First-principles data

| crystal | case | theory | remark | result |
|---|---|---|---|---|
| CHC(O)CHCCHC/Ru(0001) adsorption system | - | RPBE//rev-vdW-DF2 | the same calculation in rev-vdW-DF2 missed its lab check | ΔEf (vs. CH4(g), H2O(g), H2(g)) 8.58 eV |
| AlI2/Cu(111) adsorption system | - | rev-vdW-DF2 | this method missed its lab check | formation energy, ΔE_form, using solid Al, HI gas and H2 gas as references -3.33 eV |
| HCO/Mo(321) adsorption system | - | rev-vdW-DF2 | this method missed its lab check | ΔEf (vs. CH4(g), H2O(g), H2(g)) 0.19 eV |
| substitutional N at the O site in amorphous InGaZnO4 quenched at 3 K/ps | EF = E_CBM, chemical potentials from ½N2 and ½O2, O site with bonds of 1.88 Å to Ga, 2.02 and 2.10 Å to Zn and 2.29 Å to In before substitution | r2SCAN meta-GGA | a learned potential made the glass; not checked against measurements, and a related check on crystals missed; a single hole may be bound too weakly; one site in one model | ΔEf (charge 0) 4.40 eV |
| O-vacancy defect near the Al2O3–In0.5Ga0.5As(001) (cation-terminated) interface | 5.8 Å into the amorphous Al2O3 from interface 2, the lower cation-terminated (001) face of In0.5Ga0.5As against Al2O3, at a site bonded to 3 Al, Fermi level at the VBM of In0.5Ga0.5As, against O2 molecules | HSE06 hybrid DFT | one site in one model; a nearby site is lower; a lower state of another sort isn't counted; not converged with the cell's size; a lower structure may be missing; not checked against measurements | ΔEf, charge state +2 5.18 eV |
| N-for-O substitution in amorphous In-Zn oxide with 1 In to every 5 Zn | O site initially coordinated by four Zn (1.95, 1.96, 1.96, 2.01 Å), Fermi level at the CBM, chemical potentials from ½N2 and ½O2 | r2SCAN meta-GGA | a learned potential made the glass; not checked against measurements, and a related check on crystals missed; a single hole may be bound too weakly; one site in one model | ΔEf (charge 0) 4.49 eV |
| interstitial-type O defect near the boundary of a SiO2 layer on Si3N4 | 2.9 Å into the amorphous Si3N4 from interface 1, bonded to 2 Si at charge +1, bonded to 2 Si at charge -2, Fermi level at the VBM of amorphous Si3N4, against O2 molecules | r2SCAN meta-GGA | one site in one model; not checked against measurements | ΔEf, charge state -2 1.18 eV |
| CH2CHO adsorbed on W(110) | - | r2SCAN+rVV10//rev-vdW-DF2 | the same calculation in rev-vdW-DF2 missed its lab check | ΔEf (vs. CH4(g), H2O(g), H2(g)) 0.57 eV |
| N-for-O substitution in amorphous In-Ga oxide with 2 In to every 1 Ga | at an O site with original bond lengths of 1.86 and 1.94 Å (Ga–O) and 2.26 Å (In–O), EF at the CBM, relative to ½N2 and ½O2 | HISS | a learned potential made the glass; not checked against measurements, and a related check on crystals missed; one site in one model | ΔEf (charge +1) 5.42 eV; ΔEf (charge -1) 3.61 eV |
| extra H atom at an interstitial site near the amorphous SiO2/amorphous InGaZnO4 interface | amorphous InGaZnO4 layer, 1.9 Å away from interface 2, bonded to 1 oxygen when the charge is +1 and to 1 zinc when it is -1, Fermi level at the top of the valence band of amorphous InGaZnO4, with respect to H2 molecules | r2SCAN meta-GGA | one site in one model; the H stays a proton, with its electrons on the stack's own atoms; not checked against measurements | ΔEf, charge state 0 0.91 eV |
| interstitial H near the interface of orthorhombic HfO2(100) on amorphous SiO2 | 0.8 Å into the amorphous SiO2 from interface 2, bonded to 1 O at charge +1, bonded to 2 Hf at charge -1, Fermi level at the VBM of orthorhombic HfO2, against H2 molecules | HISS | one site in one model; the H stays a proton, with its electrons on the stack's own atoms; not checked against measurements | ΔEf, charge state 0 2.33 eV |
| SiH2/Ir(211) adsorption system | - | optB88-vdW//rev-vdW-DF2 | the same calculation in rev-vdW-DF2 missed its lab check; some starts fell apart, so it may be short-lived | E_f (vs. SiH4(g), H2(g)) -1.83 eV |